First-principles data

With r²SCAN, we obtain for the (10$\bar{1}$0) facet of dhcp Al (film thickness 7.4 Å) (remark: doubtful) an average DOS within approximately ±0.2 eV of the Fermi level of 0.470 states/eV per atom.

With PBE+D3(BJ), we obtain for a nanosheet of TaWS$_4$ in Cm, #8 (1L nanosheet) an average DOS within approximately ±0.2 eV of the Fermi level of 0.441 states/eV per atom.